Computed values

r2SCAN predicts that SnGa2Ni9 in No. 123 has a product of resistivity and electron mean free path along the least favourable axis of 18.5 ×10⁻¹⁶ Ω m² and a degree of spin polarization of the current of 15 %.